DFT results

r²SCAN predicts that Co8Ga (I4/mmm) has a shear modulus G of 90 GPa and a Young's modulus E of 234 GPa.
GGA-PBEsol predicts that Ti4CrAl15 (I4/m) has a shear modulus G of 94 GPa and a Young's modulus E of 223 GPa.